crystal & symmetry & case & functional & remark & result \\
\hline
Ba8Sb5Te & I-4 & neutral Te-on-Sb antisite (site 1 of 2), 28-atom cell & DFT-HSE06 & doubtful: the average over energy may be far from the value at the Fermi level itself, and can even change the other way & D(E) averaged from about 0.4 eV below to about 0.4 eV above E$_F$ 0.517 states/eV per atom \\
VAu$_3$ intermetallic & P6$_3$/mmc, no. 194 & - & DFT-r2SCAN & not the ground state & cell parameter a 5.782 angstrom; unit-cell edge length c 4.723 angstrom; crystal density 15.59 g cm⁻³; average nearest-neighbor distance 2.858 angstrom; shortest nearest-neighbor distance 2.851 angstrom \\
lithium thallium titanium chloride LiTl$_2$TiCl$_6$ & P$\bar{3}$m1, no. 164 & (10$\bar{1}$0) face, 5.9 Å thin film & DFT-HSE06 & - & total magnetic moment per atom 0.10 μB/atom \\
Rb$_2$SeF$_4$Br$_2$ & I4/mmm, no. 139 & neutral vacancy on the Se sublattice, 36-atom host supercell, chemical potentials taken from the elemental phases & DFT-PBEsol & - & formation enthalpy 3.40 eV \\
gallium aluminum arsenide GaAlAs$_2$ & Cm, no. 8 & neutral antisite As on the Ga sublattice, 40-atom host supercell, chemical potentials taken from the elemental phases & DFT-r2SCAN & doubtful: it includes the strain energy of another functional's geometry & formation enthalpy 0.57 eV \\
barium tungsten oxide BaWO$_4$ & C2/c, no. 15 & substitutional Ge impurity at the W site, 1/4 substitution & DD-RSH-CAM & - & computed HOMO-LUMO gap 5.082 eV; cell spin magnetic moment 2 μB; highest spin moment of any atom 0.829 μB \\
MnAuAg & I4mm & (110) surface, 11.8 Å film & DFT-r2SCAN & - & work function φ 4.44 eV \\
strontium copper aluminum germanide Sr$_2$Cu$_4$AlGe$_3$ & C222, no. 21 & substitutional Li impurity at the Cu site (site 3 of 3), 1/12 substitution & DFT-PBEsol & - & D(E) averaged from about 0.4 eV below to about 0.4 eV above E$_F$ 0.423 states/eV per atom \\
In$_5$Cu$_{10}$B$_5$As$_2$S$_{18}$ & P1, no. 1 & far configuration & DFT-PBEsol & - & pair interaction energy (negative = attractive) -0.062 eV \\
uranium cobalt phosphide UCoP$_2$ & P4/nmm, no. 129 & (100) face, 3.7 Å thin film & SevenNet-0 (machine-learned potential) & - & surface energy 1.25 J m-2 \\
Bi$_4$Sb$_2$SeTe$_8$ & Cm, no. 8 & two-dimensional (2D) nanosheet, 1-layer & r2SCAN+D3(BJ) & - & cleaving energy 0.30 J m-2 \\
Nb5Ni4P4 & P-1 & Au substituting for Ni, 1 in 8 & SCAN+rVV10 & doubtful: it includes the strain energy of another functional's geometry & ΔE$_{sub}$ 1.82 eV \\
Sc4InAlN6 & P2/m & Ga substituting for Al, 1 in 4 & DFT-HSE06 & - & computed largest eigenvalue gap in the neighborhood of the Fermi level 1.952 eV; computed HOMO-LUMO gap 1.952 eV \\
D019 Co$_3$Mo & - & - & TM & - & D(E) averaged from about 0.4 eV below to about 0.4 eV above E$_F$ 0.843 states/eV per atom; spin polarisation of the electronic states near the Fermi level 2.96 %; highest spin moment of any atom 0.486 μB \\
ScPd$_7$Ga$_2$ intermetallic & I4/mmm, no. 139 & (100) face, 6.0 Å thin film & vdW-DF & - & D(E) averaged from about 0.2 eV below to about 0.2 eV above E$_F$ 0.405 states/eV per atom \\
Ag$_4$Sn intermetallic & I4/m, no. 87 & (110) face, 9.2 Å thin film & HISS & - & computed band gap E$_g$ 0.00 eV \\